Calculated properties

DFT (LDA) run on anhydrous phase B-type Mg14Ge5O24, Vac(Mg)× (site 6 of 6), calculated in a cell of 86 atoms finished: theoretical widest gap near the Fermi level = 3.339 eV, theoretical gap between filled and empty levels = 0.031 eV
DFT (r2SCAN) run on ZnS (Cm), Ru substituting for Zn (site 3 of 5), 1 in 15 (remark: doubtful: a missing or small moment may come from starting with too little spin, or none) finished: theoretical widest gap near the Fermi level = 0.202 eV, theoretical gap between filled and empty levels = 0.000 eV [experimental value: undoped ZnS (phase not stated): band gap = 3.54 eV (bulk)]
MS1 run on RbH3O2 (Cc), P substituting for O (3-fold site), 1 in 12 finished: theoretical widest gap near the Fermi level = 2.539 eV, theoretical gap between filled and empty levels = 1.058 eV
hybrid DFT (HSE06) run on NaH3Co2Mo2O10 (No. 12), Ga(Co), 1 of 4 replaced (remark: doubtful: the cell isn't fully relaxed) finished: theoretical widest gap near the Fermi level = 2.866 eV, theoretical gap between filled and empty levels = 0.074 eV, net spin moment of the cell = 8 μB, largest spin moment on one atom = 2.693 μB